| crystal | space group | case | theory | remark | result |
|---|---|---|---|---|---|
| gaseous Ir(Me-amd)(C2H4)2 | - | name: (N,N'-dimethylacetamidinato)bis(ethylene)iridium | ωB97X-D3(BJ) | - | Hirshfeld atomic charge of Ir 0.20 e; Hirshfeld charge on the N,N'-dimethylacetamidinato ligand -0.04 e; Hirshfeld charge on each ethylene ligand -0.08 e |
| gaseous MoOCl(NEtMe)⁻ | - | doublet, anion of: chloro(ethylmethylamido)oxomolybdenum | ωB97M-V//ωB97X-D3(BJ) | - | Eel(quartet) − Eel(doublet) 0.25 eV |
| clean bixbyite In2O3(111) | - | reaction InCl3* + CH3CN(g) → InCl3(CH3CN)* at a top In atom (originally bonded to 5 O), 1.78 nm² supercell | rev-vdW-DF2//r2SCAN+rVV10 | not checked against measurements; a state may be metastable; the last uptake includes an O atom's return to its site | reaction energy for uptake of the ligand -0.69 eV |
| solution-phase reaction H2SO4 + Si(OH)(OSiH3)3 → H2O + Si(OSiH3)3(OS(O)2(OH)) with water as the solvent | - | 1 M undissociated species in pure water, implicit solvent only | PBE0-D3(BJ)/SMD//B3LYP-D4 | checked against only a few measurements | ΔG at 25 °C 18.7 kJ/mol |
| GaAs (gallium monoarsenide) | - | V(Ga) center, most stable geometry for each charge state | r2SCAN | - | charge-state transition level (-/2-) referenced to the VBM 0.35 eV; shift per unit pressure of the (-1/-2) defect level measured from the valence band edge, ET − EV -1 meV/GPa; rate of change with pressure of EC − ET for the (-1/-2) level 112 meV/GPa |
| MgSiO3 glass | - | reaction Mg-O + H2O → Mg-OH + H-O of one molecule with one Mg-O bond, at one 1.97 Å bond picked for a low transition state and for a low product, with the attacked Mg bonded to 4 O, and the leaving O to 1 Si and 2 Mg at angles of 91° and 141° to the bond | PBE0-D3(BJ) on r2SCAN+rVV10 geometries | a learned potential made the glass; the attacked bond doesn't fully break; a higher saddle may lie on the way | theoretical electronic gap of the cell at k = 0 in the transition state (TS) 6.69 eV |
| zinc-blende SiGe | F-43m | vacancy of Ge, an ordered alloy, charge -1, spin 1/2, about Cs symmetry, nucleus: Si with 4 Ge at 2.40 Å, 4.1 Å from the atom with the most spin, mean of 2 alike | HSE06 | a lower, rearranged state exists; the state is in doubt; the ground state is unsure; the isotropic part lacks core polarization | eigenvalue of A(²⁹Si) closest to zero -9.02 MHz; ²⁹Si hyperfine parameter A2 (principal values ordered by magnitude) -9.26 MHz; largest-magnitude principal value of the ²⁹Si hyperfine tensor -17.1 MHz |
| amorphous SiO2 with 4.1 OH per nm², carrying the product of O-H* + MoO2Br2 → O-MoO2Br* + HBr | - | H2 adsorbed, 1.45 nm² cell | transition-state theory on ωB97M-V//r2SCAN+rVV10 | not checked against measurements; one patch of a glass that a learned potential made; the slab has a lower form | Arrhenius E_des for intact molecular desorption at 250 °C 0.05 eV; log10 of the rate constant for non-dissociative desorption in s⁻¹ at 150 °C 12.4; log10 of the rate constant for non-dissociative desorption in s⁻¹ at 250 °C 12.6; log10 of the rate constant for non-dissociative desorption in s⁻¹ at 350 °C 12.6; log10 of the rate constant for non-dissociative desorption in s⁻¹ at 450 °C 12.7 |
| amorphous InGaZnO4 (cooled at 3 K/ps) | - | O atom (bonded to 2 In and 1 Zn; 3.14 Å from the defect) at an O vacancy holding one H (charge +1; as H on metal; the missing O was bonded to 3 Ga; nearest metals Ga at 1.6 Å, Ga at 2.1 Å, Ga at 2.7 Å, Ga at 2.8 Å and In at 3.3 Å) | LAK on r2SCAN geometries | such values missed their lab check; a learned potential made the glass; includes a lasting rearrangement of the glass | NQCC C_Q for ¹⁷O 4.11 MHz |
| clean Mo(110) | - | surface Mo atom (bonded to 10 Mo, and to Cl of the adsorbate; level with the adsorbate-free surface's top heavy atom; one of 6 alike) beside reacted SOCl2 (split into S (on Mo), O (on Mo) and 2 × Cl (on Mo)), adsorbate coverage of 0.89 per nm² | r2SCAN on r2SCAN+rVV10 geometries | other products may be lower | ground-state partial charge on Mo from Bader analysis 0.13 e; final-state Bader charge of Mo, including the core-hole charge -0.29 e; range of initial-state Mo 3d5/2 core-level shifts among like atoms (max − min) 0.06 eV |
| non-crystalline In–Ga–Zn oxide with [In]:[Ga]:[Zn] = 2:2:1 | - | O atom (bonded to 1 In and 2 Ga; 3.98 Å from the defect) at interstitial H (charge -1; as a hydroxyl; nearest metals Zn at 2.5 Å, Ga at 2.5 Å, In at 2.8 Å, Zn at 2.8 Å and In at 3.0 Å) | HSE06 on r2SCAN geometries | such values missed their lab check; a learned potential made the glass; metals trap two of the electrons, and in HSE06 such forms are almost never as stable as charge +1 | NQCC C_Q for ¹⁷O 4.90 MHz |
| unsupported (111) nanosheet comprising 5 cationic layers of orthorhombic Pca21-HfO2 | - | biaxially strained by -3%, bare surfaces, polar axis [001], surface polarity assigned as cut | PBEsol on r2SCAN+rVV10 geometries | not checked against measurements; the film left that phase as it relaxed, and what it became depends on the search | surface excess energy per unit area, averaged over both sides and referenced to the equally strained crystal 1.129 J/m^2; energy difference ΔE relative to the undeformed monoclinic (P21/c) bulk crystal 441.1 meV per cation; E_vac(P+ face) − E_vac(P− face) -0.01 eV |
| hydroxylated α-Al2O3 (0001) facet with bridge-bonded OH at a surface concentration of 15.3/nm² | - | surface O atom (bonded to H and 2 Al, and to Zr of the adsorbate; level with the adsorbate-free surface's top heavy atom) beside the adsorbed product of the step O-H* + O-ZrCl3* → (O)2ZrCl2* + HCl (earlier: ZrCl4 binds at O-H and loses Cl as HCl), adsorbate coverage of 0.73 per nm² | PBEsol ΔSCF on r2SCAN+rVV10 geometries | its lab check passed, but had no case like this; the product may have lower forms | binding energy Eb of the oxygen 1s level with respect to the vacuum level of the surface without adsorbates (calibrated to one measured line) 535.76 eV; O 1s CLS relative to the substrate component 1.42 eV |
| SiH2 adsorbed on bare Co(0001) | - | coverage 1.19 per nm², intact | vdW-DF2 | the same calculation in r2SCAN+rVV10 missed its lab check | ΔE_ads (negative means binding) -2.69 eV |
| H-covered 4H-SiC(0001) with bilayer steps, apart from the reacting sites | - | reaction C2H2(g) → C2H2* (addition to dangling bonds; one C atom bonds to each site) at two neighbouring atoms of a step's edge (bare C and bare C), 2.62 nm² supercell | transition-state theory on HSE06-D3(BJ)//r2SCAN+rVV10 | r2SCAN+rVV10 missed its lab check on barriers; a spin crossing wasn't calculated | log10 of the reaction rate per free site in s⁻¹ from the gas at 1 Torr and 1100 °C 3.0; log10 of the reaction rate per free site in s⁻¹ from the gas at 1 Torr and 1350 °C 3.2; log10 of the reaction rate per free site in s⁻¹ from the gas at 1 Torr and 1600 °C 3.3 |
| non-crystalline In–Ga–Zn oxide with [In]:[Ga]:[Zn] = 2:1:1 | - | O atom (neighbours Ga at 1.83 Å (which has 4 O), Zn at 2.04 Å (4 O), In at 2.13 Å (5 O), Zn at 2.32 Å (4 O); 2.01 Å from the defect) at an O vacancy (charge +2; the missing O was bonded to 1 In, 1 Ga and 2 Zn; nearest metals Zn at 1.9 Å, In at 2.4 Å, Zn at 2.8 Å, Ga at 2.8 Å and Ga at 3.6 Å) | HSE06 on r2SCAN geometries | such values missed their lab check; a learned potential made the glass; includes a lasting rearrangement of the glass; the sign means little, as η is near 1 | NQCC C_Q for ¹⁷O -2.70 MHz; ηQ 0.95 |
| GaN (gallium mononitride) | - | Si(Ga) center, charge +1, C3v symmetry, local vibrational mode: the highest of 5, 2-fold degenerate | r2SCAN | may lie within the host's longitudinal optical band | change in harmonic wavenumber when the defect's silicon-28 atom is replaced by silicon-30 -6.8 cm^-1 |
| hexagonal lanthanum sesquioxide | - | H(i) center, in the lowest-energy configuration along its migration path | r2SCAN | not checked against measurements | P_min (q = -1, EF at VBM), lowest principal value of the elastic dipole tensor Pij (P > 0 for expansion) 0.0 eV; middle principal elastic dipole moment at charge -1, Fermi level at VBM (sign convention: positive expands the crystal) 5.4 eV; largest principal value of the elastic dipole tensor in charge state -1 with the Fermi level at the VBM (positive for lattice expansion) 5.4 eV |
| gaseous TiH2F | - | name: fluorodihydridotitanium | ωB97M-V//ωB97X-D3(BJ) | an electronic state is unsure | energy of the rearranged cation relative to the cation at the neutral geometry -1.78 eV; energy of the optimised anion relative to the vertically formed anion -0.21 eV |
| S/m-ZrO2(-111) (bare surface) | - | 0.75 adsorbates per nm² | r2SCAN+rVV10 | not checked against measurements | ΔE_ads (negative means binding) -2.73 eV |
| Hf(OMe)4 adsorbed on amorphous Si3N4 with 4.3 NH2 and 4.3 NH per nm² | - | intact molecule, surface coverage 0.86 nm^-2 | ωB97M-V//r2SCAN+rVV10 | not checked against measurements; one small patch, and a learned potential made the glass; counts from the monomer, though the vapour can be largely dimers; the surface is metastable, as it has a lower form | ΔE_ads (negative means binding) -2.33 eV |
| the reaction Hf(NH)I2* → Hf(NH)I* + I* on Hf/N-terminated HfN(100) | - | - | rev-vdW-DF2 | this method puts whole depositions too far uphill; the program warned about an electronic state | reaction energy for separately adsorbed reactants and products -0.03 eV |
| germanium (100)-(2×1) whose dimers each hold one OH and one hydrogen, with all OH on the same side of the row | - | etch step (*Ge)2(*GeH)Ge(OH) + HF(g) + H2O(g) → (*Ge)2(*GeH)GeF + H2O(g) + H2O(g) (HF replacing OH, with H2O as the proton's relay), at a site where one Ge atom starts bonded to O at 1.80, Ge at 2.44, Ge at 2.45, Ge at 2.51 Å, 1.28 nm² cell | transition-state theory on r2SCAN+rVV10 | this method missed its lab check on barriers; the products lie above the transition state | base-10 logarithm of the forward rate constant in s⁻¹ at 25 °C, with the adsorbed state as the initial state 4.0; base-10 logarithm of the forward rate constant in s⁻¹ at 250 °C, with the adsorbed state as the initial state 7.5; base-10 logarithm of the forward rate constant in s⁻¹ at 600 °C, with the adsorbed state as the initial state 9.3 |
| surface reaction hfac(ads) + H2O(ads) → Hhfac(ads) + OH(ads) on Ir(211) | - | Hhfac: hexafluoroacetylacetone (enol), hfac: hexafluoroacetylacetonate | optB88-vdW//rev-vdW-DF2 | the same calculation in rev-vdW-DF2 missed its lab check | ΔE‡ from the separately adsorbed reactants 0.21 eV |
| C at the Σ5 (001) twist grain boundary in fcc Cu | - | one solute atom per 0.64 nm² | r2SCAN | this method missed its lab check | lowest segregation energy, referenced to an interstitial site in bulk Cu (negative values favour segregation) -0.87 eV |
| F interstitial in 1:2:1 (In:Ga:Zn) amorphous In-Ga-Zn oxide | - | charge -1, as a fluoride ion, with F bonded to Ga at 2.16 Å, Zn at 2.17 Å, In at 2.31 Å | r2SCAN | a learned potential made the glass | highest harmonic frequency from a partial Hessian of the defect atoms only 283 cm^-1; Bader partial charge on that fluorine -0.80 e |
| the reaction Al(CH3CH(CH2)CH3)* + H* → Al* + CH3CH(CH3)CH3* on Al-terminated RuAl(100) | - | - | harmonic transition-state theory on RPBE//rev-vdW-DF2 | - | log10 of the reverse reaction rate per site in s⁻¹ at unit coverages and 300 °C -2.8 |
| adlayer of Me-amd on Al-terminated θ-CuAl2(001) | - | 1.46 nm² cell, Me-amd: N,N'-dimethylacetamidinate | rev-vdW-DF2 | - | surface work function at 0.7 adsorbates/nm² 3.25 eV; q_Bader per adsorbate (average, 0.7 nm⁻²) -0.95 e; surface work function at 1.4 adsorbates/nm² 2.96 eV; q_Bader per adsorbate (average, 1.4 nm⁻²) -1.70 e; surface work function at 2.1 adsorbates/nm² 2.31 eV; q_Bader per adsorbate (average, 2.1 nm⁻²) -0.99 e |
| first intermediate in the aqueous cleavage of the Si-Si bond of Si(SiH3)F2-SiH3 (a cluster model of silicon) by NH3 | - | 3 further explicit waters, etchant at 1 mol/L, associative path; at this point: adduct | ωB97M-V/SMD//B3LYP-D4 | - | Si-Si WBO (bond to leaving group) 0.85; partial charge on the central Si from IAO population analysis 1.20 e; IAO partial charge of the leaving silicon atom 0.24 e |
| gas-phase negative ion formation via e⁻ + GeBr3I → GeBr3⁻ + I | - | - | B2GP-PLYP-D3(BJ)//ωB97X-D3(BJ) | not checked against measurements | 0 K thermochemical limit for the reaction -1.34 eV |
| barium–lanthanum neutral-atom pair in isolation | - | lowest-lying state found, measured from the free-atom dissociation limit | scalar-relativistic CCSD(T) | not checked against measurements | V(r = 0.9 Å) 523.0 eV; V(r = 1 Å) 351.5 eV; V(r = 1.1 Å) 245.8 eV; V(r = 1.2 Å) 175.9 eV; V(r = 1.3 Å) 127.2 eV; V(r = 1.4 Å) 92.18 eV |
| O vacancy near the amorphous-Al2O3/bixbyite-In2O3(001) interface | - | 5.2 Å into the amorphous Al2O3 from interface 1, total charge +1, reaction: H in the O vacancy → the vacancy + H on a nearby anion | r2SCAN | one path at one site in one model; may include a change elsewhere in the stack; not checked against measurements | barrier for the forward reaction 2.56 eV |